Calculated properties

Formula	System	Theory	Remark	Mean Bader charge of Ba [e]	Mean Bader charge of Hf [e]	Mean Bader charge of O [e]
Ba-doped m-HfO2 (P21/c), 6.25 cat% Ba, with 3.12% compensating O vacancies	coherent with the (001) plane of the polar phase at -2% biaxial strain, in its own most stable orientation, one SQS supercell (Hf30Ba2O62)	r2SCAN+rVV10	the monoclinic phase is strongly distorted	1.54	2.71	-1.36